First-principles data

1. Ag2Pd3Sn2 [R3m]: WC ΔEf -0.32 eV per atom
2. Nb2Ta3TiC3 [P3m1, trigonal]: MS2 (remark: doubtful: it includes the strain energy of another functional's geometry) ΔEf -0.58 eV per atom
3. MoZr5C2N4 [P-6m2, hexagonal]: DFT (r2SCAN) ΔEf -1.25 eV per atom
4. TiAg2K2S4 [C222, orthorhombic]: DFT (r2SCAN) ΔEf -1.16 eV per atom
5. Al5In2As5Sb2 [R3m, rhombohedral]: PET-MAD-S 1.6 (machine-learned potential) ΔEf -0.43 eV per atom
6. AgIrSc2 [Fm-3m, cubic]: DFT (PBEsol) ΔEf -0.66 eV per atom
7. AlCa2Sr [P4mm, tetragonal]: optPBE-vdW ΔEf -0.12 eV per atom
8. Zn2Co3Hf [P4/mmm, tetragonal]: DFT (LDA) (remark: doubtful: it includes the strain energy of another functional's geometry) ΔEf -0.24 eV per atom
9. BiYK2Se4 [P2/m, monoclinic]: PET-OMat-S (machine-learned potential) ΔEf -1.29 eV per atom
10. Mn2Pd2Sr2Si3Ge [C2, monoclinic]: hybrid DFT (HSE06) (remark: doubtful) ΔEf -0.60 eV per atom
11. zinc germanate [I-42m, tetragonal]: MACE-MPA-0 (machine-learned potential) ΔEf -1.68 eV per atom
12. PbAgBr3 [Pm, monoclinic]: DFT (PBEsol) ΔEf -0.74 eV per atom
13. TiHf2S6 [R-3, rhombohedral]: PET-MAD-S 1.6 (machine-learned potential) (remark: doubtful: it includes the strain energy of another functional's geometry) ΔEf -1.73 eV per atom
14. AuV4SiC2 [P-6m2, hexagonal]: DFT (PBEsol) ΔEf -0.54 eV per atom
15. Pb7Si [R3m, rhombohedral]: DFT (r2SCAN) ΔEf 0.26 eV per atom
16. SrRh4P3 [P4/mmm]: DFT (r2SCAN) ΔEf -0.99 eV per atom